crystal & symmetry & system & method & remark & energy difference ΔE with respect to the R32 arrangement having 71% dissimilar-atom pairs [meV per atom] \\
\hline
GaYO3 & #148 & R-3 atomic arrangement with 71% mixed pairs & RPBE & doubtful: it includes the strain energy of another functional's geometry & -39.19 \\